formula & symmetry & functional & mean Lu Bader volume [Å³] & mean Al Bader volume [Å³] \\
\hline
cubic Laves phase Al$_{2}$Lu & Fd-3m & r2SCAN & 16.7 & 20.2 \\